Computed values

r²SCAN run on C14 Os2Y, substitutional Hf impurity at the Y site (Hf_{Y}), dopant: Hf, 25% finished: density of states within about 0.4 eV of the Fermi level = 0.870 states/eV per atom
GGA-PBEsol run on monoclinic Nb6C5 (space group C2/m), (110) surface, 13.5 Å film finished: work function = 3.36 eV
GGA-PBEsol run on In2CS (space group R3m), Ge substituting for In (4-fold site), 1 in 14 (remark: doubtful) finished: net spin moment of the cell = 0.913 μB
WC run on Ni3PdGe2Si2 (space group Pm, monoclinic), substitutional Bi impurity at the Ge site (Bi_{Ge}) (next to 2 Ge, 4 Ni and 2 Pd), dopant: Bi, 25% finished: density of states within about 0.4 eV of the Fermi level = 0.370 states/eV per atom
GGA-PBEsol run on β-germanium nitride (space group P63/m, hexagonal), substitutional S impurity at the N site (S_{N}) (site 2 of 2), dopant: S, 6.25% finished: lattice constant a = 8.259 Å, lattice constant c = 3.138 Å, mean distance from the doped site to its 3 nearest neighbours = 2.259 Å, change in volume per atom = 5.480 %
GGA-PBE run on RhGe (space group Pnma), (100) surface, 11.4 Å film finished: density of states within about 0.2 eV of the Fermi level = 0.572 states/eV per atom
LDA run on In3AsSb2(11-20) surface (space group P3m1, trigonal), t_film = 6.8 Å (remark: doubtful: it includes the strain energy of another functional's geometry) finished: surface energy = 0.58 J/m2
SCAN run on Nb2TaTi3C6 (space group P2/m, monoclinic) finished: density of states within about 0.4 eV of the Fermi level = 0.280 states/eV per atom
LDA run on Si6CGe5 (space group Cm, monoclinic), substitutional Sn impurity at the Si site (Sn_{Si}) (site 3 of 6), substitution level 1/18 finished: lattice constant a = 10.56 Å, lattice constant b = 3.770 Å, lattice constant c = 12.32 Å, mean distance from the doped site to its 4 nearest neighbours = 2.521 Å, change in volume per atom = 1.918 %
GGA-PBE run on AlAg(11-20) surface (space group R-3m, rhombohedral), t_film = 4.4 Å finished: density of states within about 0.2 eV of the Fermi level = 0.648 states/eV per atom
PBE+D3 run on fluorite-type Al2Cu (space group Fm-3m), (110) surface, 12.3 Å film finished: work function = 4.40 eV
GGA-PBEsol run on Ti2TaC2Si (space group P3m1, trigonal), substitutional Ga impurity at the Si site (Ga_{Si}) (next to 6 Ti), dopant: Ga, 16.7% finished: lattice constant a = 3.080 Å, lattice constant c = 17.71 Å, mean distance from the doped site to its 6 nearest neighbours = 2.719 Å, change in volume per atom = 0.615 %
GGA-PBE run on ordered Mg0.5Cd0.5Se (space group R-3m, rhombohedral) finished: calculated smallest direct gap = 0.815 eV
LDA run on MgO (space group Fm-3m) finished: mean electronic relative permittivity = 3.225, long-wavelength refractive index (mean over directions) = 1.796, birefringence (extraordinary less ordinary index) = 0.000 [observed: electronic permittivity = 2.95 (table mostly at 300 K), refractive index = 1.735 (periclase, at 589 nm)]
MACE-MPA-0 (machine-learned potential) run on NbTaTiC3(110) surface (space group I4mm, tetragonal), t_film = 4.4 Å finished: surface energy = 2.01 J/m2
r²SCAN run on RuCoGeSi (space group P21), (100) surface, 4.6 Å film finished: density of states within about 0.2 eV of the Fermi level = 0.662 states/eV per atom, spin polarisation near the Fermi level = -13.55 %, largest spin moment on one atom = 1.221 μB